First-principles data

compound & space group & theory & remark & E$_{f}$ [eV/atom] \\
\hline
Nb3Cu & Pm-3n & HSE06 & doubtful: it includes the strain energy of another functional's geometry & 0.1 \\